Relaxed structures from a DFT study of Si on Hf's site near the interface of amorphous HfO2 on amorphous In3GaZn2O8

They can include metastable forms and reference structures, such as a clean host or a free molecule. Learned potentials proposed many of the starting structures, and made any amorphous part.

A periodic cell (Ga20Hf79In60O320SiZn40), relaxed in HSE06:
520
Lattice="11 11 0 -11 11 0 0 0 26.6804" pbc="T T T"
O 4.351 5.761 0.307
In 1.726 9.23 0.268
O 4.347 16.786 0.333
In 1.723 20.239 0.262
O -5.953 11.031 0.534
O 5.04 11.024 0.532
O -7.519 8.289 0.724
O 3.491 8.278 0.708
Ga 0.834 4.07 0.755
Ga 0.836 15.073 0.756
O -0.493 5.385 0.918
O -0.488 16.392 0.912
In -1.355 1.813 0.956
In -1.362 12.827 0.954
O 0.421 7.771 1.115
Zn -5.932 12.891 1.107
Zn 5.053 12.877 1.116
O 0.411 18.781 1.108
O -3.962 5.309 1.427
Zn -4.093 7.394 1.424
Zn 6.901 7.398 1.414
O -3.966 16.31 1.418
O -3.568 9.673 1.472
O 7.431 9.666 1.455
O -2.143 18.351 1.534
O -2.138 7.356 1.567
In -1.392 9.403 1.792
In -1.39 20.393 1.785
O 0.603 2.583 1.914
O 0.697 10.206 1.896
In -9.093 11.94 1.929
In 1.897 11.938 1.938
O 0.602 13.587 1.914
O 0.698 21.212 1.894
O 1.944 5.064 1.962
In -6.146 9.524 1.962
In 4.843 9.521 1.962
O 1.939 16.067 1.97
In 3.663 6.521 2.083
In 3.659 17.531 2.11
Zn -3.786 11.42 2.297
Zn 7.21 11.409 2.289
In -2.103 16.282 2.348
In -2.1 5.273 2.358
Ga 0.739 6.455 2.406
O -7.438 13.156 2.436
O 3.553 13.15 2.448
Zn -5.058 15.144 2.448
Zn 5.928 15.133 2.425
Ga 0.732 17.463 2.399
O -1.766 11.419 2.483
O 9.229 11.407 2.481
O -4.551 13.297 2.506
O 6.448 13.286 2.505
O 5.378 7.628 2.746
O -1.825 3.211 2.777
O -5.62 7.631 2.76
O -1.824 14.222 2.774
O -7.891 10.412 2.925
O 3.104 10.406 2.927
Zn 3.024 3.822 3.273
O 2.127 7.361 3.259
Zn 3.022 14.822 3.284
O 2.112 18.367 3.265
O 4.602 5.048 3.439
O 4.605 16.041 3.441
O 5.759 10.71 3.548
O -5.235 10.715 3.551
O -0.508 5.987 3.658
In 1.517 9.247 3.694
O -0.516 16.993 3.651
In 1.518 20.258 3.693
O -0.757 9.11 3.883
Zn -6.798 11.847 3.853
Zn 4.194 11.839 3.863
O -0.76 20.102 3.878
In -0.002 3.347 4.008
Zn 7.757 13.446 3.968
Zn -3.235 13.456 3.969
In -0.002 14.363 4.008
O -3.107 5.645 4.242
O -3.114 16.649 4.234
O 0.645 1.282 4.317
O 0.645 12.296 4.315
In -1.074 11.13 4.524
In 9.922 11.12 4.526
In -5.248 6.594 4.664
In 5.744 6.603 4.658
In -1.782 7.402 4.667
In -1.784 18.401 4.679
O 1.842 4.002 4.753
O 1.84 15.01 4.766
O -3.74 8.114 4.877
O 7.257 8.117 4.87
O -3.007 11.696 4.941
O 7.991 11.689 4.945
In -4.383 9.954 5.331
In 6.606 9.953 5.332
O -7.55 12.32 5.51
O 3.446 12.319 5.519
O -1.204 3.691 5.642
O -1.211 14.703 5.641
O 3.805 6.929 5.674
O -9.18 9.314 5.742
O 1.814 9.318 5.741
O -3.948 14.119 5.676
O 7.055 14.113 5.679
O 3.81 17.927 5.674
Ga -2.917 4.668 5.851
Ga -2.927 15.68 5.851
In 2.578 5.28 6.211
In 2.581 16.284 6.228
O -6.277 9.722 6.327
O 4.71 9.728 6.333
In -9.491 12.108 6.261
In 1.502 12.12 6.262
O -4.701 16.538 6.344
O -4.694 5.532 6.354
O -1.118 7.929 6.547
Ga -7.672 8.488 6.516
Ga 3.319 8.489 6.517
O -0.384 11.041 6.534
O 10.623 11.025 6.533
O -1.119 18.929 6.558
Ga -6.759 11.417 6.921
Ga 4.233 11.421 6.939
In -3.394 12.451 6.943
Zn -5.512 14.616 6.874
Zn 5.494 14.618 6.877
Zn 0.287 9.184 6.981
In 7.602 12.444 6.951
Zn 0.298 20.17 6.989
O -3.576 10.388 7.211
O 7.408 10.383 7.21
O -5.45 12.589 7.402
O 5.544 12.598 7.404
O -2.207 16.332 7.449
O 3.807 4.275 7.485
O -2.202 5.314 7.452
O 1.005 5.516 7.484
O 3.823 15.29 7.498
O 0.998 16.533 7.489
In -0.434 3.974 7.662
In -0.444 14.988 7.659
O 0.834 2.246 7.919
Ga -1.864 7.046 7.933
O -8.277 11.284 7.921
O 2.704 11.302 7.93
O 0.822 13.256 7.925
Ga -1.875 18.063 7.952
O -1.94 2.318 8.068
O -1.947 13.328 8.07
Zn -4.642 6.074 8.172
O 2.771 8.132 8.24
Zn -4.65 17.072 8.167
O 2.791 19.13 8.244
In -0.724 11.607 8.578
In 10.282 11.581 8.569
O -3.47 7.575 8.739
O 7.509 7.585 8.733
O -4.702 15.101 8.783
O 6.323 15.102 8.814
O 0.444 9.798 8.864
O 0.452 20.771 8.873
Zn 1.458 6.734 8.98
Zn 1.45 17.745 8.986
In -3.972 9.676 9.096
In 7.001 9.701 9.101
O -0.606 7.024 9.275
O -0.627 18.048 9.316
Zn -5.589 12.348 9.418
Zn 5.411 12.36 9.427
Zn -8.883 12.938 9.363
Zn 2.121 12.939 9.357
In 4.275 4.49 9.53
In -8.411 9.788 9.544
In 2.578 9.794 9.541
In 4.298 15.494 9.545
O -5.955 10.412 9.593
O 4.976 10.429 9.568
In -2.989 3.369 9.741
O 9.013 10.044 9.747
O 7.278 12.25 9.724
In -3.012 14.4 9.742
O -0.976 4.243 9.781
O 5.242 6.437 9.826
O -5.731 6.452 9.832
O -1.982 10.079 9.758
O -3.723 12.309 9.753
O -0.985 15.257 9.768
O -7.028 13.48 9.894
O 3.965 13.483 9.882
O 2.66 16.695 10.231
O 2.64 5.683 10.262
Ga -0.52 8.821 10.252
Ga -0.525 19.82 10.284
O -0.583 1.202 10.516
O -0.604 12.223 10.543
O 1.26 8.072 10.702
O -8.695 11.461 10.739
O 1.313 19.066 10.722
Ga -1.206 5.91 10.766
O 2.298 11.461 10.779
Ga -1.247 16.921 10.789
In -4.001 7.077 10.986
In 6.986 7.084 10.959
O -3.047 16.276 11.056
O 1.641 2.985 11.188
O -2.997 5.29 11.167
In 3.792 7.169 11.177
O -4.316 9.112 11.206
O 6.579 9.091 11.156
O 1.633 13.987 11.166
In 3.785 18.201 11.156
O -1.834 7.68 11.303
In -2.515 11.62 11.271
In 8.518 11.593 11.256
O -1.884 18.665 11.377
O 3.532 9.141 11.513
O -7.41 9.174 11.532
Ga 5.103 10.165 11.526
In -0.413 14.082 11.529
In -0.399 3.038 11.566
Ga -5.822 10.157 11.562
O -2.498 2.726 11.75
O -2.506 13.759 11.793
Zn -10.246 11.386 11.858
Zn 0.72 11.441 11.863
In -7.447 12.944 11.931
In 3.531 12.968 11.925
O 4.029 4.094 12.131
In 2.019 4.803 12.121
O -0.211 9.741 12.133
O 4.052 15.106 12.08
In 2.032 15.826 12.073
O -0.115 16.243 12.125
O -0.229 20.693 12.102
O -0.138 5.243 12.161
O -5.562 11.924 12.234
O 5.373 11.92 12.217
O 5.445 6.726 12.575
O -5.565 6.763 12.554
In 1.299 8.349 12.77
In 1.309 19.325 12.802
Zn -2.981 4.212 12.902
Zn -3.056 15.262 12.892
O 8.035 10.752 13.03
O -0.202 1.529 13.138
O 2.598 6.663 13.146
In -1.892 8.772 13.064
O -2.81 10.751 13.115
O 2.665 17.638 13.129
O -0.238 12.633 13.197
In -1.865 19.776 13.155
Ga 4.957 5.083 13.339
Ga 4.981 16.11 13.272
O -8.425 12.009 13.534
O 5.091 9.911 13.644
O 2.539 12.147 13.613
O -5.772 9.91 13.677
O -0.32 7.497 13.843
O 6.371 15.077 13.824
Zn 5.806 8.117 13.934
O -4.663 15.028 13.891
O 1.282 14.996 13.885
O -0.251 18.506 13.912
O 1.217 3.96 13.96
Zn -5.135 8.094 13.983
O -2.09 16.415 14.035
O -3.279 7.767 14.112
Hf 6.343 11.406 14.203
O 7.647 8.141 14.327
Zn -7.621 10.396 14.308
Zn 3.302 10.448 14.342
Hf -4.676 11.529 14.264
Hf -0.148 16.519 14.34
O -1.843 4.629 14.414
Hf -0.057 5.593 14.372
Zn -1.34 11.611 14.449
Hf 1.158 2.046 14.676
O -8.755 8.796 14.652
O 2.126 8.861 14.673
Zn 9.746 11.75 14.658
Hf 1.127 13.151 14.679
O 4.218 5.352 15.013
O 4.31 16.3 15.002
O -5.933 12.91 15.09
O 5.19 12.916 15.12
Hf 3.101 7.058 15.346
Hf 3.13 17.999 15.308
O -10.523 10.981 15.374
O 8.05 11.481 15.402
O -2.947 11.817 15.377
Zn -2.917 17.59 15.374
O 0.354 11.222 15.469
O -0.753 14.492 15.472
O -0.603 2.456 15.625
Zn -2.735 6.705 15.563
O -6.106 7.984 15.676
O 4.856 8.021 15.654
O 1.453 5.972 15.8
Hf 5.789 14.891 15.792
Hf -5.246 14.895 15.88
O 1.498 16.963 15.858
O 5.828 10.739 16.164
O -5.08 10.784 16.194
O -8.612 13.296 16.246
O -1.011 5.957 16.254
O -7.846 10.695 16.281
O 3.033 10.768 16.289
O 2.333 13.414 16.262
O -0.938 16.958 16.339
Hf -1.753 3.88 16.436
O -4.071 5.448 16.39
O 7.458 13.83 16.421
O -4.252 16.555 16.393
Hf -9.629 9.788 16.648
Hf 1.253 9.828 16.655
O -3.928 13.781 16.767
Si -1.111 15.377 16.773
Hf -6.671 12.183 16.88
Hf 4.362 12.151 16.863
O -3.355 7.934 17.063
O 7.678 7.899 17.068
Hf -5.179 8.941 17.204
Hf 5.869 8.902 17.163
O 2.499 7.853 17.289
O -0.192 8.305 17.35
Hf 7.812 11.935 17.326
O 4.56 14.378 17.35
O 2.54 18.855 17.284
Hf -3.239 12.033 17.366
O -6.573 14.43 17.383
O -0.136 19.345 17.366
O 0.169 4.123 17.575
Hf 0.65 6.42 17.639
O -1.483 10.661 17.636
O 9.495 10.697 17.664
O 0.233 15.087 17.699
Hf 0.843 17.576 17.717
Hf 2.089 3.317 17.904
O -2.222 15.515 17.942
Hf 2.168 14.303 17.982
O -1.73 2.095 18.231
O -2.348 4.668 18.219
Hf -3.906 6.025 18.349
Hf -1.965 8.829 18.329
O 5.967 12.265 18.321
Hf -3.924 17.036 18.302
Hf -1.934 19.803 18.299
O -5.662 7.39 18.445
O 5.363 7.376 18.427
O -5.129 12.195 18.411
O -1.727 12.979 18.386
O -6.494 9.876 18.532
O 4.528 9.875 18.486
O -3.764 10.016 18.547
O 7.25 10.02 18.494
O -9.701 10.699 18.466
O 1.293 10.665 18.48
O 2.177 5.213 18.704
O -7.648 12.832 18.701
O 3.405 12.81 18.689
O 2.257 16.195 18.755
O 0.911 2.164 19.135
Hf -0.49 0.583 19.219
O 0.953 13.124 19.174
Hf 3.607 8.14 19.329
Hf -0.505 11.518 19.257
O -4.967 15.761 19.252
O 5.979 15.786 19.286
Hf -0.908 3.691 19.418
Hf -7.336 8.144 19.41
Hf -5.754 13.974 19.442
O -2.6 18.153 19.449
O -0.307 5.884 19.505
O -2.643 7.193 19.503
Hf 5.279 13.973 19.472
Hf -0.922 14.591 19.479
O -0.271 16.871 19.489
O 1.5 7.726 19.75
O 1.526 18.697 19.7
O -0.975 9.488 20.003
Hf -5.096 10.696 20.045
Hf 5.915 10.663 20.015
O -0.961 20.463 19.979
Hf -8.502 11.672 20.12
Hf 2.514 11.658 20.118
O -4.172 13.433 20.526
O 6.861 13.454 20.525
Hf 1.54 5.789 20.623
O 3.641 6.572 20.628
O -2.34 15.501 20.586
O -1.156 1.956 20.694
O -2.266 4.503 20.722
O -8.289 9.699 20.742
O 2.741 9.69 20.721
O 4.552 12.016 20.736
Hf 1.546 16.766 20.657
O 3.635 17.574 20.704
O -6.491 12.022 20.766
O -1.137 12.925 20.78
O -5.931 9.02 20.92
O 5.096 9.023 20.894
O 0.494 4.009 21.044
O -10.368 11.184 21.007
O 0.669 11.162 21.032
Hf -1.688 6.343 21.128
O -6.701 14.688 21.123
O 0.477 14.994 21.06
Hf -1.665 17.313 21.083
Hf 0.719 9.06 21.2
O 4.317 14.678 21.156
Hf 0.706 20.07 21.18
O -3.675 10.634 21.409
O 7.355 10.617 21.356
O -8.7 12.931 21.739
O 2.336 12.917 21.733
O 0.115 6.984 21.886
O 0.131 17.978 21.863
Hf -3.469 3.5 22.012
Hf -3.477 14.486 21.994
Hf 0.316 2.161 22.081
O -2.938 7.601 22.114
Hf 0.362 13.126 22.116
O -2.905 18.584 22.07
Hf 4.399 5.492 22.2
Hf 4.406 16.483 22.252
O -4.577 5.207 22.389
O -4.58 16.199 22.359
O 2.278 5.648 22.522
Hf -7.095 9.134 22.608
Hf 3.926 9.126 22.576
Hf 8.239 9.501 22.639
Hf -6.836 13.146 22.649
O 2.265 16.606 22.555
Hf -2.778 9.517 22.677
Hf 4.189 13.133 22.668
O 1.983 8.56 22.819
O -0.762 9.401 22.809
O 1.971 19.552 22.82
O -0.747 20.395 22.787
O -2.131 16.286 23.001
O -2.141 5.334 23.076
O -6.803 11.033 23.135
O 4.222 11.021 23.119
O -2.067 2.602 23.281
O -6.198 7.369 23.289
O 4.813 7.359 23.252
O -4.79 13.373 23.253
O 6.225 13.353 23.259
O -2.099 13.604 23.3
O 4.05 4.054 23.616
O 0.607 0.682 23.72
O 0.624 11.669 23.738
O 4.061 15.033 23.653
O 0.441 3.257 23.824
Hf -3.719 6.577 23.806
Hf 1.365 6.865 23.817
O 0.441 14.24 23.835
Hf -3.71 17.562 23.761
Hf 1.369 17.859 23.824
O 7.302 8.621 24.233
O 8.63 10.89 24.232
O -3.705 8.635 24.276
O -2.375 10.904 24.264
Hf -1.268 4.215 24.559
O -7.773 12.842 24.572
O 3.23 12.81 24.57
Hf -1.281 15.214 24.555
Hf -0.475 10.246 24.698
Hf -3.459 12.703 24.675
Hf 7.564 12.684 24.667
Hf -0.471 21.245 24.68
O 3.769 9.187 24.836
O -0.049 5.912 24.908
O -7.248 9.204 24.859
O -4.856 11.191 24.941
O 6.151 11.185 24.942
O -0.044 16.902 24.897
O -5.228 5.803 25.009
O 5.791 5.805 24.985
O 2.827 6.299 25.033
O 2.825 17.306 25.052
O 0.604 8.506 25.242
O 0.602 19.502 25.238
Hf 1.177 1.902 25.258
Hf -6.864 11.123 25.27
Hf 4.14 11.1 25.266
Hf 1.185 12.898 25.278
O -2.534 17.21 25.415
O -2.958 3.498 25.471
O -2.562 6.233 25.48
O -2.955 14.504 25.496
Hf 3.848 4.324 25.584
Hf -6.494 7.398 25.596
Hf 4.515 7.38 25.57
Hf 3.86 15.345 25.617
Hf -3.689 9.897 26.076
Hf 7.317 9.879 26.057
O -0.144 0.566 26.187
O -0.401 3.115 26.212
O -1.686 9.149 26.223
O -0.145 11.576 26.201
O -0.398 14.124 26.211
O -1.688 20.141 26.201
O 2.164 3.514 26.28
Zn -4.223 4.678 26.307
O 2.175 14.509 26.29
Zn -4.249 15.675 26.302
Hf -0.956 18.107 26.349
Hf -0.958 7.109 26.366
O -5.728 14.182 26.387
O 5.269 14.207 26.44
O 6.065 8.297 26.533
O -8.617 11.296 26.505
O 2.385 11.281 26.508
O -4.945 8.31 26.562
O -3.042 11.963 26.632
O 7.974 11.951 26.616
